DFT results

* Ge4 O9 Sr1 in P321: hybrid DFT (HSE06) theoretical direct band gap 5.22 eV, ρ_calc 4.84 g cm⁻³, energy relative to competing phases -18 meV atom⁻¹
* Be1 Mg1 P4 Si2 in P21: hybrid DFT (HSE06) theoretical direct band gap 2.12 eV, ρ_calc 2.37 g cm⁻³